formula  space group  case  functional  computed band gap [eV]  experiment
Zn3SSeTe  Imm2, #44  -  sX-LDA  1.8  -
TaVGa  Imma, #74  +1% biaxial strain in the (100) plane, other dimensions held  HSE12s  0.0  -
LaBi2O4Br  P4/mmm, #123  -  hybrid DFT (HSE06)  2.1  -
NbIr2  I4/mmm  -  HSEsol  0.0  -
Mg2Cd2Sn2Se5S  Cm, #8  -  AM05  0.2  -
AgAlSnTe3S  P1  -  hybrid DFT (HSE06)  1.7  -
cubic nitrogen dioxide  -  -  HSE06+D3(BJ)  4.6  -
Ru2Al3  I4/mmm  -4.5% biaxial strain in the (110) plane  AM05  0.0  -
SnPbS2  P-3m1, #164  -  hybrid DFT (HSE06)  0.0  SnPbS2 (Pnma): optical gap 1.05 eV
BaAuInGe2  I4mm, #107  on the lattice of BaAuAlGe2  DFT-PBEsol  0.0  -
FrTlInCl3  Cmmm, #65  -  TASK  4.1  -
LaAlSeS  Pm, #6  -  r2SCAN+D3(BJ)  0.5  -